Calculated properties

Mo(110), with half a layer of O in threefold hollows (2×1), surface Mo atom (bonded to 2 O and 10 Mo, and to O of the adsorbate; 1.1 Å below the adsorbate-free surface's top heavy atom) beside reacted CF3COOH (split into C2F3O2 (on Mo) and H (on Mo)), coverage 0.89 per nm²
functional: r2SCAN ΔSCF on r2SCAN+rVV10 geometries
remark: its lab check passed, but had no case like this; other products may be lower
Mo 3d5/2 core-level binding energy relative to EF (calibrated against one experimental peak): 228.35 eV
Mo 3d5/2 CLS relative to the substrate component: 0.46 eV
initial-state contribution to the substrate-referenced molybdenum 3d5/2 binding-energy shift: 0.57 eV
core-hole screening contribution to the Mo 3d5/2 BE shift relative to the substrate signal: -0.11 eV